{"formula": "orthorhombic Ge5S3Se2", "sg": "Immm, orthorhombic", "xc": "PET-MAD-S 1.6 (machine-learned potential)", "remark": "without LO-TO splitting", "top zone-centre optical mode [1/cm]": 216}
{"formula": "4H-stannic sulfide", "case": "at p = 2 GPa", "xc": "r2SCAN+D3(BJ)", "optical transition energy (median) [eV]": 5.806}